Computed values

Q: What does PBEsol on rescaled r2SCAN geometries give for the C–C complex, with each C sitting off-centre in its own Ni vacancy, in NiSi in Pnma (MnP type structure, 96-site supercell, 1.56 Å apart, on lattice sites 2.65 Å apart, sharing no host neighbours, one C beside 3 Si, one C beside 3 Si and 1 Ni) (remark: not checked against measurements; may include binding to the vacancy beside C; the interaction reaches far, so further shells and periodic images may matter)?
A: The E_bind (> 0 attractive, < 0 repulsive) is 1.348 eV.

Task: estimate the DFT (r2SCAN) result for the Ge-O pair (Ge on Cu's site and interstitial O) in Cu in Fm-3m (108-site supercell, 1.87 Å apart, sharing no host neighbours, O beside 5 Cu) (remark: not checked against measurements).
Answer: E_bind (> 0 attractive, < 0 repulsive) -0.115 eV

Task: estimate the PBEsol on rescaled r2SCAN geometries result for the W_Mo-H_i pair in Mo in Im-3m (108-site cell, 5.30 Å separation, no common host neighbours, H with 4 Mo neighbours) (remark: not checked against measurements).
Answer: E_bind (> 0 attractive, < 0 repulsive) 0.001 eV

Task: estimate the DFT (r2SCAN) result for the Cu_Ru-N_i pair in Ru in P6_3/mmc (96-site cell, d_pair = 2.02 Å, 2 host neighbors in common, CN(N–Ru) = 5) (remark: not checked against measurements).
Answer: E_bind (> 0 attractive, < 0 repulsive) 0.326 eV

Task: estimate the DFT (r2SCAN) result for the Mn-F pair (Mn on Cu's site and interstitial F) in CuAl2 in I4/mcm (θ phase structure, 96-site supercell, 4.59 Å apart, sharing no host neighbours, F beside 2 Al) (remark: not checked against measurements; the functionals find different magnetic states).
Answer: E_bind (> 0 attractive, < 0 repulsive) -0.009 eV